DFT results

When rhombohedral NaLi2P (R3m) is calculated with DFT (r2SCAN), the formation energy per atom is -0.6 eV atom⁻¹.
We ran PET-MAD-S 1.6 (machine-learned potential) on rhombohedral ordered MgS0.2Te0.8 (R3m) and found that its formation energy per atom is -1.2 eV atom⁻¹.
We ran PBEsol+D3 on trigonal Ga2Al2P3Bi (P3m1) (remark: doubtful: it includes the strain energy of another functional's geometry) and found that its formation energy per atom is -0.3 eV atom⁻¹.
When rhombohedral LaPd2Al (R-3m) is calculated with MS2, the formation energy per atom is -0.9 eV atom⁻¹.
When trigonal TiNb3S5Se3 (P3m1) is calculated with optPBE-vdW, the formation energy per atom is -1.1 eV atom⁻¹.
We ran hybrid DFT (HSE06) on cubic Ta2CrFe (Fm-3m) and found that its formation energy per atom is 0.2 eV atom⁻¹.
We ran hybrid DFT (HSE06) on trigonal RuPt2 (P-3m1) (remark: doubtful: it includes the strain energy of another functional's geometry) and found that its formation energy per atom is 0.0 eV atom⁻¹.
We ran MACE-MPA-0+D3(BJ) (machine-learned potential) on cubic BeZn3Se4 (P-43m) and found that its formation energy per atom is -0.7 eV atom⁻¹.
When cubic Ni2In (Fd-3m) is calculated with RPA@r2SCAN, the formation energy per atom is 0.0 eV atom⁻¹.
We ran MS-B86bl on trigonal Zr2RuVN4 (P3m1) and found that its formation energy per atom is -0.6 eV atom⁻¹.
When rhombohedral Ge9C (R3m) is calculated with DFT (r2SCAN), the formation energy per atom is 0.3 eV atom⁻¹.
We ran DFT (r2SCAN) on Mg2AlNbO6 (Fm-3m) and found that its formation energy per atom is -2.7 eV atom⁻¹.
When ScSbS2 (C2/c) is calculated with LAK (remark: doubtful: it includes the strain energy of another functional's geometry), the formation energy per atom is -1.3 eV atom⁻¹.
We ran DFT (LDA) on monoclinic ordered VI0.75Br1.25 (Cm) (remark: not the ground state; doubtful: it includes the strain energy of another functional's geometry) and found that its formation energy per atom is -1.0 eV atom⁻¹.
When rhombohedral LaSF (R-3m) is calculated with DFT (r2SCAN), the formation energy per atom is -3.4 eV atom⁻¹.
When trigonal LiIrS2 (P-3m1) is calculated with mBEEF, the formation energy per atom is -0.8 eV atom⁻¹.